Simulation summary

formula & symmetry & functional & result \\
\hline
Ca3PN (110) on CaCN2 (01-12) & - & r2SCAN+rVV10 & work of separation 0.732 J/m²; shortest distance across 2.46 Å; interface dipole -0.191 eV \\
ZnCl2 (010)/KCl (100) heterojunction & - & r2SCAN+rVV10 with HSE06 band edges & valence offset (film less substrate) 0.693 eV; conduction offset (film less substrate) -0.334 eV \\
interface of In0.125Ga0.875As0.6875P0.3125 with AlAsP (12.5% P), (001) orientation, at the in-plane lattice constant of GaAs & - & HSE06 + spin-orbit coupling & electron barrier from the first layer into the second 0.0157 eV; hole barrier from the first layer into the second 0.519 eV; calculated first layer's gap 1.44 eV; calculated second layer's gap 1.97 eV \\
ZrTa3W4 & Im-3m & DFT-r2SCAN & volume 17.2 Å³ per atom \\